Q: What does HSE06 ΔSCF on r²SCAN+rVV10 geometries give for a surface Si atom (bonded to 3 N, and to O of the adsorbate; 0.2 Å below the adsorbate-free surface's top heavy atom) beside reacted O2 (turned into HO2 (with H from the slab, on Si)) on β-Si3N4(0001) with 6.0 Si-H and 6.0 NH per nm² (θ = 0.67 nm⁻²) (remark: its lab check passed, but had no case like this; other products may be lower)?
A: The E$_B$(Si 2p3/2) (adsorbate-free surface E$_{vac}$ = 0, calibrated to one experimental line) is 105.91 eV and the silicon 2p3/2 core-electron binding energy shift (ΔCEBE) from the same level in the substrate is 0.30 eV.